compound	symmetry	case	theory	result
TiTa2Co9	Cmmm	-	AM05	density of states within about 0.4 eV of the Fermi level 1.173 states/eV per atom
Co7Mn	No. 166	Cu_Co (site 1 of 4), 1 in 28	DFT-PBEsol	density of states within about 0.4 eV of the Fermi level 1.298 states/eV per atom; spin polarisation near the Fermi level -57.59 %; net spin moment of the cell 58.13 μB; largest spin moment on one atom 2.732 μB
Re2Na2AsP	No. 99	Te_P, under +3% of biaxial strain in the (001) plane, 1 in 4	SCAN	density of states within about 0.4 eV of the Fermi level 0.408 states/eV per atom
Al2W3TiC2	No. 156	-	DFT-PBE	density of states within about 0.4 eV of the Fermi level 0.446 states/eV per atom
Al3InC3	No. 187	N_C (5-fold site), 16.7% N	RPBE+D3	density of states within about 0.4 eV of the Fermi level 0.211 states/eV per atom
CuBi2	I4/mcm	Pt substituting for Cu, 1 in 8	DFT-PBEsol	density of states within about 0.4 eV of the Fermi level 0.470 states/eV per atom
Al6Cu3Pt	No. 156	-	LAK	density of states within about 0.4 eV of the Fermi level 0.234 states/eV per atom
NiAl (nickel monoaluminide)	No. 166	neutral H_i, under +1.6% of biaxial strain in the (0001) plane ({111} on the underlying cubic axes), 32-atom cell	DFT-r2SCAN	density of states within about 0.4 eV of the Fermi level 0.420 states/eV per atom
Pb4PdFe	No. 97	Cu_Fe, 25% Cu	DFT (LDA)	density of states within about 0.4 eV of the Fermi level 0.658 states/eV per atom; spin polarisation near the Fermi level -37.64 %; net spin moment of the cell 7.458 μB; largest spin moment on one atom 2.521 μB
Ni2Co3Si10	No. 12	-	DFT (LDA)	density of states within about 0.4 eV of the Fermi level 0.228 states/eV per atom
Nb8As3P5	No. 8	neutral P_Nb (site 7 of 8), 32-atom cell	DFT-PBE	density of states within about 0.4 eV of the Fermi level 0.382 states/eV per atom
RuO2	P42/mnm	neutral O interstitial, 24-atom cell	DFT-PBEsol	density of states within about 0.4 eV of the Fermi level 0.619 states/eV per atom
Ni2ZnO4	No. 88	-	DFT-r2SCAN	density of states within about 0.4 eV of the Fermi level 0.436 states/eV per atom; spin polarisation near the Fermi level 99.97 %; largest spin moment on one atom 0.946 μB
Pt2Ni3	C2/m	-	DFT-PBEsol	density of states within about 0.4 eV of the Fermi level 1.488 states/eV per atom; spin polarisation near the Fermi level -41.36 %; largest spin moment on one atom 0.672 μB
MoTiHf2Si4	No. 6	Al_Si (site 4 of 4), 1 in 16	DFT-PBE	density of states within about 0.4 eV of the Fermi level 0.534 states/eV per atom
NbHf2CN2	No. 156	neutral V_Nb, 24-atom cell	LAK	density of states within about 0.4 eV of the Fermi level 0.162 states/eV per atom
Sc5YN6	No. 164	neutral Li_i, 36-atom cell	DFT-PBEsol	density of states within about 0.4 eV of the Fermi level 0.068 states/eV per atom
Sc5N4P	No. 166	-	r²SCAN+D3(BJ)-ATM	density of states within about 0.4 eV of the Fermi level 0.153 states/eV per atom
NiPd3AgCuIn2	Pm	-	DFT-PBEsol	density of states within about 0.4 eV of the Fermi level 0.444 states/eV per atom; energy of mixing from Ni4AgCuIn2 and Pd4AgCuIn2 in the Pm structure 12.21 meV/atom
Si2CGe	No. 115	neutral V_C, 32-atom cell	DFT-PBE	density of states within about 0.4 eV of the Fermi level 0.270 states/eV per atom
WNbC2	No. 187	neutral V_Nb, 32-atom cell	DFT-PBEsol	density of states within about 0.4 eV of the Fermi level 0.229 states/eV per atom
BiSbTe3	No. 8	As_Te (next to 1 Bi and 2 Sb), 16.7% As	PBE+D3(BJ)	density of states within about 0.4 eV of the Fermi level 0.244 states/eV per atom
fcc gallium	-	-	rSCAN	density of states within about 0.4 eV of the Fermi level 0.369 states/eV per atom
Al2Cu3Co	No. 166	-	WC	density of states within about 0.4 eV of the Fermi level 0.751 states/eV per atom; spin polarisation near the Fermi level -28.54 %; largest spin moment on one atom 0.787 μB